Simulation summary

Crystal & Symmetry & System & Theory & Result \\
\hline
indium titanium oxide (In$_{2}$Ti$_{2}$O$_{7}$) & C2/m, No. 12 & +2% (001) biaxial strain & B1WC & calculated electronic band gap 4.48 eV \\
BaSSrTe & R3m, No. 160 & - & WC & heat of formation -1.93 eV per atom \\